{"formula": "SrTaAsO6", "sg": "P312", "case": "at 300 K", "xc": "r²SCAN", "lattice thermal conductivity within one 100 nm grain (a) [W/(m K)]": 4.4, "lattice thermal conductivity within one 100 nm grain (b) [W/(m K)]": 4.4, "lattice thermal conductivity within one 100 nm grain (c) [W/(m K)]": 2.2}
{"formula": "MgMo2O2(PO4)2", "sg": "P-1, #2", "xc": "r²SCAN+U", "remark": "without LO-TO splitting", "top optical phonon [cm-1]": 1100}